First-principles data

Within MACE-MPA-0 (machine-learned potential), Pb5S2Se2Te [R3m] (+2% strain applied along the [0001] axis) is found to have a softest optical mode frequency at q = 0 (negative if unstable) of 11.58 1/cm. Within SevenNet-l3i5 (machine-learned potential), Ba4SbTe2I [I4/mmm] is found to have a softest optical mode frequency at q = 0 (negative if unstable) of 24.14 1/cm. Within LDA, Al5P2AsN2 [I-4m2] is found to have a softest optical mode frequency at q = 0 (negative if unstable) of 75.67 1/cm, an average ε∞ of 8.108, an isotropically averaged refractive index n(λ → ∞) of 2.848 and an extraordinary minus ordinary refractive index of 0.100. Sb4Se3 [R-3m] (-1% strain applied along the [1-100] axis) was studied in rev-vdW-DF2, where its softest optical mode frequency at q = 0 (negative if unstable) equals 31.72 1/cm.